First-principles data

Formula & Symmetry & System & Functional & Result \\
\hline
ordered Sc$_{0.5}$In$_{0.5}$N (110) & P4/mmm & 11.4 Å film & LAK & conduction band minimum below the vacuum level 3.20 eV \\
monoclinic HfO2 & P21/c & neutral F interstitial, 24-atom cell & r2SCAN & net spin magnetisation per cell 1 μB; maximum site-projected spin moment 0.626 μB \\